Simulation summary

We ran r2SCAN on AgMn4O8(110) (I4/m, No. 87) (terminated by a half-occupied layer of Ag over O) and found that its surface energy is 0.81 J m⁻².
We ran r2SCAN on Mg2Rh(101) (I4/mmm, No. 139) (terminated by a half-occupied layer of Rh over Mg) and found that its surface energy is 1.50 J m⁻².